Formula; Space group; System; measured; Theory; Remark; Result
ordered Mg0.5Zn0.5O; Pm; under biaxial strain of -1% in the (010) plane; -; PBEsol; -; "hole conductivity effective mass (directional harmonic mean) 0.930 m_e; elastic strain energy 1.345 meV atom⁻¹; mean in-plane stress (negative in compression) -1.623 GPa"
ordered Cd0.5Zn0.5In2O4; F-43m; -; -; PBE; -; "VRH Poisson's ratio 0.332; speed of sound (longitudinal, polycrystalline) 5.459 km s⁻¹; transverse acoustic velocity v_T in polycrystalline form 2.740 km s⁻¹; Debye temperature derived from elastic moduli 380.5 K"
ZrS2 (zirconium sulfide); Fm-3m; -; -; LDA+SOC; doubtful; D(E) averaged from about 0.2 eV below to about 0.2 eV above E_F 0.202 states/eV per atom
Sr2AlTaO6; P4/mmm; +2.4% shear strain between [001] and [100]; -; PBE; -; "mean NN distance 2.100 Å; shortest bond length from Sr to its first coordination sphere 2.593 Å; maximum first-shell bond length around strontium 3.038 Å"
wurtzite AlSb; P6_3mc; -; AlSb (sphalerite, F-43m): band gap 1.6 eV (298 K); GW (G0W0@PBE); -; calculated E_gap 1.71 eV
ZrGeO4; P-4m2; at 3 GPa; -; GLLB-SC; -; calculated E_gap 2.93 eV
HfZr3C4; C2/m; -; -; PET-OMat-S (machine-learned potential); -; cell volume per atom 12.9 Å³/atom
WMoSe2Te2; P3m1; +2.25% biaxial strain in the (0001) plane; -; PBE+D3(BJ); -; "a-axis length 3.463 Å; cell parameter along the c axis 13.08 Å; mass per unit volume 8.469 g/cm³; mean NN distance 2.615 Å; shortest bond length from Mo to its first coordination sphere 2.557 Å; maximum first-shell bond length around molybdenum 2.723 Å"